## TiMnTe₈ (P422)
GGA-PBEsol results
E_mix (ref. TiTe₄ and MnTe₄, both P4/mcc): 10.25 meV/atom
VRH Poisson's ratio: 0.330